Simulation summary

* C2H14F2Fe2N2O10S2 (No. 2): r2SCAN+U+rVV10 first-neighbor distance r(H–O) 0.97 Å, first-neighbor distance r(N–H) 1.03 Å, first-neighbor distance r(H–C) 1.09 Å, first-neighbor distance r(O–S) 1.47 Å, first-neighbor distance r(Fe–F) 1.95 Å